## LuAlSi (Cmcm, orthorhombic)
DFT (r2SCAN) results
Lu-site V_zz: -1.52 ×10²¹ V/m²
quadrupole asymmetry parameter for lutetium: 0.62
size of the Lu NMR quadrupolar coupling C_Q: 129 MHz
max. NQR freq. (Lu): 26.5 MHz
Al-site V_zz: -1.65 ×10²¹ V/m²
quadrupole asymmetry parameter for aluminum: 0.37